Simulation summary

[RPBE//rev-vdW-DF2] the reaction TaF5* + SiCl3* → TaF4* + SiCl3F* on Si-terminated TaSi2(10-12) (remark: this method puts whole depositions too far uphill): reaction energy for separately adsorbed reactants and products = -0.14 eV
[HSE06 on r2SCAN geometries] InGaZnO4 in the R3m structure with 25% Nb occupancy of the Ga positions (dopant density 3.1×10²¹ cm⁻³), crystal with separate Ga and Zn layers, neutral dopants in a periodic supercell, undoped r2SCAN lattice parameters, Cs site symmetry, without SOC (remark: this method missed its lab check; another form is close in energy, and other methods may prefer it): calculated dopant-induced band-gap change ΔEg between host-derived band edges = -0.056 eV
[HSE06 hybrid DFT] wurtzite AlN in P6_3mc, vanadium incorporated on the Al sublattice, neutral defect with 2 unpaired electrons: separation between the vanadium atom and each of its 3 nearest nitrogen atoms = 1.96 Å, spring constant along the V–N axis for each of the 3 nearest N atoms = 10.0 eV/Å², separation between vanadium and its 4th closest neighboring nitrogen atom = 2.01 Å, bond-stretching force constant k between V and its 4th closest N atom = 7.6 eV/Å²
[transition-state theory on rev-vdW-DF2//r2SCAN+rVV10] clean molybdenum (110) surface, reaction Ru(tmm)(CO)3 → Ru(tmm)(CO)2* + CO* (Ru(tmm)(CO)3 = tricarbonyl(trimethylenemethane)ruthenium) at a full inhibitor layer of butanethiol (bound by BuSH → C4H9S* + ½ H2; 5.9 per nm²), supercell area 1.54 nm², p_gas = 10 Pa (remark: not checked against measurements; from a constrained structure, not a true saddle; the final products' energy is unknown; the inhibitors move aside, over an unknown barrier; with estimated vibrations): log10 of the net rate per site in s⁻¹ at 150 °C, for this reaction in the absence of competing ones = -40.5, log10 of the net rate per site in s⁻¹ at 250 °C, for this reaction in the absence of competing ones = -33.3, log10 of the net rate per site in s⁻¹ at 350 °C, for this reaction in the absence of competing ones = -28.4